Computed values

| formula | functional | internal Si-I bond length of the adsorbate [Å] |
|---|---|---|
| adsorbed SiIN(C(CH₃)(NCH₃))(CH₃) on the Ni/Si-terminated (111) surface of NiSi | rev-vdW-DF2 | 2.63 |